Computed values

compound & space group & system & theory & remark & result & experimental value \\
\hline
HfMg$_2$O$_8$RhTa & C2 & - & HSE06 & - & formation energy -2.6 eV per atom & - \\
(101)-oriented CoMnP surface & Pnma & - & r²SCAN & - & surface energy 1.8 J/m² & - \\
O$_2$Te & P4$_1$2$_1$2 & - & r2SCAN+rVV10 & - & density 4.75 g/cm³; energy above competing phases 168 meV/atom; cohesive energy 3.69 eV/atom & O2Te (paratellurite, P41212): density = 6 g/cm³ (293 K) \\
MoO$_4$Pt & P2$_1$/c & - & r2SCAN+U & - & magnetic moment 0.0 μB per atom & - \\
Bi$_4$LiS$_7$ & P1 & - & r2SCAN+rVV10 & - & bulk modulus 31 GPa & - \\
Ga$_3$La$_8$N$_{12}$Tl & P$\bar{1}$ & - & r2SCAN+rVV10 & - & density 7.37 g/cm³; energy above competing phases 91 meV/atom; cohesive energy 5.47 eV/atom & - \\
CsGa$_4$Pt$_3$ & P4/mmm & - & r²SCAN & - & volume 23 Å³ per atom & - \\
orthorhombic CuNi$_{3}$Dy$_{3}$ (001) surface & Cmcm & spin-unpolarized & r²SCAN & - & work function 3.6 eV & - \\
beta-Li$_3$O$_4$Ta & C2/c & - & HSE06 & - & magnetic moment 0.0 μB per atom & - \\
In$_2$Se$_4$Sr & R$\bar{3}$m & - & HSE06+D3 & - & volume 29 Å³ per atom & - \\
In$_3$Ni$_6$RbSb$_2$ & P$\bar{3}$m1 & - & PBEsol & - & bulk modulus 40 GPa & - \\
CuMg$_8$Ni$_{15}$O$_{24}$ & Cm & - & HSE06 & - & volume 9 Å³ per atom & - \\
Ag$_5$Sr$_3$ & R$\bar{3}$m & - & a learned potential, on slabs that it relaxed and DFT didn't & - & mean surface energy of the equilibrium shape, from slabs that a learned potential relaxed and DFT didn't 0.54 J/m²; share of the equilibrium shape on its main form of face, from slabs that a learned potential relaxed and DFT didn't 50 %; flatness of the equilibrium shape, from slabs that a learned potential relaxed and DFT didn't 2.28; elongation of the equilibrium shape, from slabs that a learned potential relaxed and DFT didn't 1; sphericity of the equilibrium shape, from slabs that a learned potential relaxed and DFT didn't 0.83 & - \\
CN$_4$Sc$_5$ & I4/m & - & r²SCAN & - & volume 12 Å³ per atom & - \\
Li$_2$N$_2$Ti & I4$_1$/acd & - & r²SCAN & - & shear modulus 41 GPa; Young's modulus 107 GPa & - \\
Mo2Te3S & P63/mmc & - & HSE06 & - & computed least direct gap 1.19 eV; computed band gap with spin-orbit coupling 1.08 eV & - \\
MgO$_6$Si$_2$V & C2/c & - & r²SCAN & - & magnetic moment 0.0 μB per atom & - \\
KSr2Ir6Si6 & Fmmm & neutral Sr vacancy & r²SCAN & - & change of the net moment by a vacancy 0.00 μB & - \\
Al$_5$FeHf$_2$Ir$_3$Os$_6$Ta$_2$Zr & P1 & - & HSE06 & - & computed least direct gap 1.20 eV; computed band gap with spin-orbit coupling 1.00 eV & - \\
Ag$_7$AsHgO$_8$STe$_2$ & P2$_1$ & neutral silver monovacancy (VAg) & r²SCAN & - & change of the net moment by a vacancy 0.00 μB & - \\
Ag$_3$Al$_5$S$_9$ & Cc & - & r2SCAN+rVV10 & - & bulk modulus 57 GPa & - \\
CuO$_3$Pt$_2$ & Ama2 & - & r²SCAN & - & formation energy -0.6 eV per atom & - \\
Al$_2$Cd$_2$Hg$_2$Ni$_6$Zn$_3$ & Cmmm & - & r²SCAN & - & volume 14 Å³ per atom & - \\
AsBi$_2$O$_8$Sb & P$\bar{1}$ & - & HSE06 & - & computed least direct gap 4.19 eV; computed band gap with spin-orbit coupling 3.89 eV; density 8.44 g/cm³; energy above competing phases 89 meV/atom & - \\
Co$_3$Ni$_5$ & P$\bar{6}$m2 & - & r²SCAN & - & shear modulus 98 GPa; Young's modulus 257 GPa & - \\
litharge (OPb) & - & - & vdW-DF-cx & - & formation energy -1.1 eV per atom & formation enthalpy = -217.3 kJ/mol (litharge, 298 K) \\
Tl3Mo4O12 & R-3 & - & r2SCAN+U & - & mean surface energy of the equilibrium shape 0.25 J/m²; share of the equilibrium shape on its main form of face 79 %; flatness of the equilibrium shape 1; elongation of the equilibrium shape 3.32; formation energy of a 5 nm particle -1.722 eV per atom & - \\
GeLi$_{20}$O$_{40}$Si$_8$Sr$_{10}$ & P1 & - & HSE06 & - & formation energy -2.6 eV per atom & - \\
Zr3Si2 & P4/mbm & - & r²SCAN & - & shear modulus 95 GPa; Young's modulus 232 GPa & - \\
Ba$_2$F$_6$Mg & I4/mmm & - & r²SCAN & - & magnetic moment 0.0 μB per atom & - \\
AgSe$_5$Ta$_{35}$Te$_5$ & I4 & - & r2SCAN+rVV10 & - & magnetic moment 0.0 μB per atom & - \\
Pr1 Te2 Tl1 & R$\bar{3}$m & - & r2SCAN+rVV10 & 4f moments left out & magnetic moment 0.0 μB per atom & - \\